First-principles data

r2SCAN+rVV10 gives GeMg2Te4 in Fd-3m, #227 a total magnetic moment per atom of 0.00 μB/atom.